With PW91, we obtain for a two-dimensional crystal of hafnium ditelluride a vacuum work function of 4.8 eV.
With PET-OMat-S (machine-learned potential), we obtain for Pb2MnFeO6 (P4/mmm, #123) a bulk modulus of 130 GPa.